the Mo vacancy on Si-terminated C11b MoSi2(101), ideal cut, lowest-energy termination by RPBE + transition-state theory with r2SCAN vibrations (remark: the same calculation in r2SCAN missed its lab check on pure metals' adatoms; its lowest form is Si vacancy plus Si on Mo's site; a lower path may exist; may depend on the cell's size; may not be converged with the cell's size; uses lower magnetic states in which it wasn't relaxed; this ideal face wouldn't be stable in equilibrium) -> log10 of the single-defect diffusivity in the [010] direction in cm² s⁻¹ at 300 °C -22.4, log10(δD_s / cm³ s⁻¹) at 100 °C along [010], stoichiometric crystal -48.9, log10(δD_s / cm³ s⁻¹) at 300 °C along [010], stoichiometric crystal -34.8, log10(δD_s / cm³ s⁻¹) at 400 °C along [010], stoichiometric crystal -30.8